CeCuZnP2 in P3m1 by DFT-r2SCAN (remark: the magnetic order is undecided) -> largest atomic moment 0.97 μB, magnetisation 0.00 T, size of the spin polarisation at Fermi level 0.00 %
Na2Ti2As2O in I4/mmm, tetragonal by DFT-r2SCAN -> largest atomic moment 0.49 μB, magnetisation 0.00 T, lead of parallel spins over the best other order -20 meV per magnetic atom
τ-boride Nb2Co21B6 by DFT-r2SCAN -> largest atomic moment 2.10 μB, magnetisation 1.02 T, size of the spin polarisation at Fermi level 39 %, lead of parallel spins over the best other order 18 meV per magnetic atom
Ba7LuW8O32 in I-4, tetragonal by B3LYP (remark: the magnetic order is undecided) -> largest atomic moment 0.15 μB, magnetisation 0.01 T
Ce3PuO8 in Cmmm, orthorhombic by DFT-r2SCAN -> largest atomic moment 3.58 μB, magnetisation 0.29 T, lead of parallel spins over the best other order 1 meV per magnetic atom
Fe19Si12O48 in P-1, triclinic by r2SCAN+U -> largest atomic moment 4.00 μB, magnetisation 0.03 T, lead of parallel spins over the best other order -58 meV per magnetic atom
Rb8Li8Mg7CrO16 in P1, triclinic by DFT-r2SCAN (remark: the magnetic order is undecided) -> largest atomic moment 2.78 μB, magnetisation 0.08 T, lead of parallel spins over the best other order 0.0 meV per magnetic atom
Ra2Ru3O8 in C2/m by DFT-r2SCAN -> largest atomic moment 1.00 μB, magnetisation 0.00 T
SnMo7(P2O7)8 in P-1, triclinic by r2SCAN+U -> largest atomic moment 1.15 μB, magnetisation 0.16 T, lead of parallel spins over the best other order 1 meV per magnetic atom
Rb2WF6 in P-3m1 by DFT-r2SCAN (remark: the magnetic order is undecided) -> largest atomic moment 0.92 μB, magnetisation 0.16 T, lead of parallel spins over the best other order 0.0 meV per magnetic atom
ScNi3Si2 in C2/m, monoclinic by DFT-r2SCAN (remark: the magnetic order is undecided) -> largest atomic moment 0.18 μB, magnetisation 0.04 T, size of the spin polarisation at Fermi level 6 %, lead of parallel spins over the best other order 2 meV per magnetic atom
TlCu2O2 in Pbcm, orthorhombic by DFT-r2SCAN -> largest atomic moment 0.57 μB, magnetisation 0.00 T, lead of parallel spins over the best other order -4 meV per magnetic atom
BaCaFeN2 in C2/m by DFT-r2SCAN -> largest atomic moment 2.49 μB, magnetisation 0.00 T, lead of parallel spins over the best other order -344 meV per magnetic atom
Sc2Mo in Cmcm, orthorhombic by DFT-r2SCAN -> largest atomic moment 0.87 μB, magnetisation 0.00 T, size of the spin polarisation at Fermi level 0.00 %, lead of parallel spins over the best other order -16 meV per magnetic atom
Y7In8VTe16 in R-3m by HSEsol -> largest atomic moment 2.68 μB, magnetisation 0.03 T
α-dicobalt diphosphate by DFT-HSE06 -> largest atomic moment 2.66 μB, magnetisation 0.00 T, lead of parallel spins over the best other order -1 meV per magnetic atom
3R-niobium(IV) sulfide by r2SCAN+rVV10 -> largest atomic moment 0.43 μB, magnetisation 0.00 T, lead of parallel spins over the best other order -9 meV per magnetic atom
PtSc7B24O48 in P1, triclinic by DFT-r2SCAN (remark: the magnetic order is undecided) -> largest atomic moment 0.49 μB, magnetisation 0.01 T, lead of parallel spins over the best other order 0.0 meV per magnetic atom
Li4Ni3Ti3Sb2O16 in Cm, monoclinic by r2SCAN+U -> largest atomic moment 1.67 μB, magnetisation 0.00 T, lead of parallel spins over the best other order -4 meV per magnetic atom
Hg7Cd24PtTe32 in Cmm2, orthorhombic by r2SCAN+rVV10 -> largest atomic moment 0.65 μB, magnetisation 0.00 T, lead of parallel spins over the best other order -17 meV per magnetic atom
Nd5Pt2Bi in I4/mcm by DFT-r2SCAN (remark: 4f moments left out) -> largest atomic moment 0.02 μB, magnetisation 0.02 T, size of the spin polarisation at Fermi level 3 %
RbMn4Se8 in R-3m, rhombohedral by r2SCAN+U (remark: the magnetic order is undecided) -> largest atomic moment 3.95 μB, magnetisation 0.38 T, size of the spin polarisation at Fermi level 100 %, lead of parallel spins over the best other order 0.0 meV per magnetic atom
LiCo5Al6 in Cmmm by DFT-r2SCAN (remark: the magnetic order is undecided) -> largest atomic moment 0.68 μB, magnetisation 0.06 T, size of the spin polarisation at Fermi level 22 %
CeTiGe in P4/nmm, tetragonal by DFT-r2SCAN -> largest atomic moment 1.10 μB, magnetisation 0.43 T, size of the spin polarisation at Fermi level 29 %, lead of parallel spins over the best other order 13 meV per magnetic atom